RbCrTeS in Cm, no. 8; HSE12 (remark: doubtful); mean electron effective mass: 0.42 electron masses
Si4CGe3 in Amm2, at 9 GPa; r²SCAN; theoretical band gap: 0.00 eV
SnBi4S7 in P-3m1, no. 164, [11-20] axis strained uniaxially by +2.4%; vdW-DF2; volume: 29.1 Å³ per atom
ordered Ga0.5In0.5As0.5Sb0.5 in Pmm2, no. 25; PET-OMAD-S (machine-learned potential); elastic Debye temperature: 228.8 K